Computed values

[binary-encounter-Bethe (BEB) theory on G0W0 levels//ωB97X-D3(BJ)] gaseous SnMe3, name: trimethyltin (remark: not checked against measurements): total electron-impact ionization cross section at 50 eV = 14.4 Å², total electron-impact ionization cross section at 70 eV = 14.6 Å², total electron-impact ionization cross section at 100 eV = 13.7 Å², total electron-impact ionization cross section at 200 eV = 10.4 Å², total electron-impact ionization cross section at 500 eV = 5.86 Å², total electron-impact ionization cross section at 1000 eV = 3.50 Å²
[binary-encounter-Bethe (BEB) theory on G0W0 levels//ωB97X-D3(BJ)] gaseous ReF, name: rhenium monofluoride (remark: not checked against measurements; a ground state's spin is unsure): total electron-impact ionization cross section at 50 eV = 7.35 Å², total electron-impact ionization cross section at 70 eV = 7.60 Å², total electron-impact ionization cross section at 100 eV = 7.38 Å², total electron-impact ionization cross section at 200 eV = 5.98 Å², total electron-impact ionization cross section at 500 eV = 3.62 Å², total electron-impact ionization cross section at 1000 eV = 2.22 Å²
[binary-encounter-Bethe (BEB) theory on G0W0 levels//ωB97X-D3(BJ)] gaseous Ti(OtBu)2, name: bis(tert-butoxo)titanium (remark: not checked against measurements): total electron-impact ionization cross section at 50 eV = 29.8 Å², total electron-impact ionization cross section at 70 eV = 31.7 Å², total electron-impact ionization cross section at 100 eV = 31.0 Å², total electron-impact ionization cross section at 200 eV = 24.8 Å², total electron-impact ionization cross section at 500 eV = 14.7 Å², total electron-impact ionization cross section at 1000 eV = 8.93 Å²
[binary-encounter-Bethe (BEB) theory on G0W0 levels//ωB97X-D3(BJ)] gaseous RhCp(PMe3), name: (cyclopentadienyl)(trimethylphosphine)rhodium (remark: not checked against measurements; a ground state's spin is unsure): total electron-impact ionization cross section at 50 eV = 34.0 Å², total electron-impact ionization cross section at 70 eV = 35.2 Å², total electron-impact ionization cross section at 100 eV = 33.8 Å², total electron-impact ionization cross section at 200 eV = 26.4 Å², total electron-impact ionization cross section at 500 eV = 15.3 Å², total electron-impact ionization cross section at 1000 eV = 9.23 Å²
[binary-encounter-Bethe (BEB) theory on G0W0 levels//ωB97X-D3(BJ)] gaseous CaCl, name: calcium monochloride (remark: not checked against measurements): total electron-impact ionization cross section at 50 eV = 8.62 Å², total electron-impact ionization cross section at 70 eV = 8.18 Å², total electron-impact ionization cross section at 100 eV = 7.30 Å², total electron-impact ionization cross section at 200 eV = 5.15 Å², total electron-impact ionization cross section at 500 eV = 2.77 Å², total electron-impact ionization cross section at 1000 eV = 1.62 Å²
[binary-encounter-Bethe (BEB) theory on G0W0 levels//ωB97X-D3(BJ)] gaseous V(OH)2, name: dihydroxovanadium (remark: not checked against measurements): total electron-impact ionization cross section at 50 eV = 7.79 Å², total electron-impact ionization cross section at 70 eV = 8.49 Å², total electron-impact ionization cross section at 100 eV = 8.60 Å², total electron-impact ionization cross section at 200 eV = 7.34 Å², total electron-impact ionization cross section at 500 eV = 4.61 Å², total electron-impact ionization cross section at 1000 eV = 2.87 Å²
[binary-encounter-Bethe (BEB) theory on G0W0 levels//ωB97X-D3(BJ)] gaseous Cr(PF3)3, name: tris(trifluorophosphine)chromium (remark: not checked against measurements; a ground state's spin is unsure): total electron-impact ionization cross section at 50 eV = 18.6 Å², total electron-impact ionization cross section at 70 eV = 21.5 Å², total electron-impact ionization cross section at 100 eV = 22.6 Å², total electron-impact ionization cross section at 200 eV = 20.4 Å², total electron-impact ionization cross section at 500 eV = 13.3 Å², total electron-impact ionization cross section at 1000 eV = 8.43 Å²
[binary-encounter-Bethe (BEB) theory on Hartree-Fock orbitals with an ωB97M-V threshold] gaseous Co(C2Me2)(CO)2(NO), name: (2-butyne)dicarbonyl(nitrosyl)cobalt (remark: not checked against measurements; its ionization threshold is unsure; spin-contaminated): total electron-impact ionization cross section at 50 eV = 16.7 Å², total electron-impact ionization cross section at 70 eV = 18.8 Å², total electron-impact ionization cross section at 100 eV = 19.4 Å², total electron-impact ionization cross section at 200 eV = 16.9 Å², total electron-impact ionization cross section at 500 eV = 10.8 Å², total electron-impact ionization cross section at 1000 eV = 6.75 Å²
[binary-encounter-Bethe (BEB) theory on Hartree-Fock orbitals with an ωB97M-V threshold] gaseous Ru(CO)2(tBu-dad), name: dicarbonyl(1,4-di-tert-butyl-1,4-diazabutadiene)ruthenium (remark: not checked against measurements; a ground state's spin is unsure): total electron-impact ionization cross section at 50 eV = 35.3 Å², total electron-impact ionization cross section at 70 eV = 38.2 Å², total electron-impact ionization cross section at 100 eV = 37.9 Å², total electron-impact ionization cross section at 200 eV = 30.9 Å², total electron-impact ionization cross section at 500 eV = 18.5 Å², total electron-impact ionization cross section at 1000 eV = 11.3 Å²
[binary-encounter-Bethe (BEB) theory on G0W0 levels//ωB97X-D3(BJ)] gaseous YBr2, name: yttrium dibromide (remark: not checked against measurements): total electron-impact ionization cross section at 50 eV = 14.1 Å², total electron-impact ionization cross section at 70 eV = 14.0 Å², total electron-impact ionization cross section at 100 eV = 12.9 Å², total electron-impact ionization cross section at 200 eV = 9.53 Å², total electron-impact ionization cross section at 500 eV = 5.30 Å², total electron-impact ionization cross section at 1000 eV = 3.14 Å²